Calculated properties

[optB88-vdW//rev-vdW-DF2] the reaction SiH2N(CH3)2* → SiHN(CH3)2* + H* on Si-terminated NiSi2(111) (remark: the same calculation in rev-vdW-DF2 missed its lab check): activation barrier relative to the adsorbed reactant = 0.71 eV
[r²SCAN-D4/SMD//B3LYP-D4] Y–O bond cleavage in Y(OH)2(H2O)-OY(OH)2(H2O) (a cluster model of Y2O3) by HF2⁻ in aqueous solution, extra explicit waters: 3, etchant: 1 M, path: new group binds to the metal first (remark: this method missed its lab check; the change with temperature is unreliable; the metal has fewer neighbors than in many solids, so may react far more easily than its film; the metal may hold too few waters; ωB97M-V's barriers on metals are below measured ones; forms with a further bridge, which can be much lower, were left out): common logarithm of the transition-state theory (TST) rate per bond per second in 1 molar etchant at 80 °C = 7.0
[rev-vdW-DF2] Sc(CH3NC(CH3)NCH2) adsorbed on Al/Sc-terminated Al3Sc(111) precovered with 12.1 N per nm², slab cell with a surface area of 1.16 nm² (remark: the surface itself rearranges; the layer rearranges into a lower form than its reference; the layer has a lower arrangement that the search missed; may include a further rebuilding of the surface): Δφ on adsorption = -1.55 eV, ω_max of the adsorbate (harmonic) = 3075 cm^-1
[r²SCAN + T-matrix and Boltzmann transport] alpha-gallium sesquioxide in R-3c, oxygen vacancies, +2 charge state, excluding phonon scattering by free carriers, isotropic average (remark: this method missed its lab check on dopants that give free carriers; the defect's scattering is probably a little low; the change in the bonds probably reaches beyond the atoms calculated; a lower structure may have been missed; this charge state may not be the stable one): lattice thermal conductivity at 300 K for a defect concentration of 1 × 10¹⁷ cm⁻³ = 16.3 W/(m·K), 300 K lattice thermal conductivity at a defect density of 1E18 cm-3 = 16.3 W/(m·K), phonon thermal conductivity at 300 K and a defect density of 1 × 10¹⁹ cm⁻³ = 16.0 W/(m·K), κL at 300 K with 1 × 10²⁰ defects/cm³ = 14.0 W/(m·K), κL at 300 K with 1 × 10²¹ defects/cm³ = 7.93 W/(m·K)
[rev-vdW-DF2] AlF* on Mo(321): nearest surface Mo distance from adsorbate Al = 2.65 angstrom, Al-F bond length of the adsorbed species = 1.68 angstrom
[r²SCAN+rVV10] fluorinated wurtzite ZnO(10-10), with 11.9 F per nm², reaction Zn* + 2 F* + TMEDA(g) → Zn vacancy + ZnF2(TMEDA)(g) (TMEDA = tetramethylethylenediamine) at a top Zn atom (originally bonded to 4 F and 1 O), 1.34 nm² cell (remark: not checked against measurements; the surface is metastable, as it has a lower form): overall ΔE per removed atom = 0.82 eV
[one-shot HSE06 on r²SCAN+rVV10 orbitals and geometries] Pca2_1 ZrO2 (111) slab in vacuum (5 cation layers), polar axis ∥ c, 1×2 cell (92 Å²), F⁻ added on the (+) face and O→F substitution on the (−) face, 1 each per cell (remark: not checked against measurements; the k-mesh can miss a band edge): IP of the P+ surface = 7.32 eV, ionization energy of the negative polar surface = 7.84 eV, electron affinity E_vac − EC on the side with positive bound polarization charge = 2.51 eV, EA (negative polar face) = 3.03 eV, calculated bandgap energy (counting any surface states) = 4.81 eV
[PBE0-D3(BJ) on r²SCAN+rVV10 geometries] hydrogenated a-SiC containing 42 atom % H (Si40C44H60 supercell), reaction Si-Si + HF → Si-F + H-Si of one molecule with one Si-Si bond, at one 2.47 Å bond selected for low transition-state energy, attacked Si coordinated by 3 C and 1 Si, leaving Si by 3 C and 1 Si, its other bonds at 101°, 110° and 119° to the breaking bond (remark: barely checked against measurements; the glass is a bond-switching model; other bonds change too; probably about 0.2 eV too low, to judge by coupled cluster on molecules): TS energy (relative to the isolated molecule and bare glass) = 1.12 eV, activation energy Ea from the lowest-energy pre-reaction state at the bond = 0.80 eV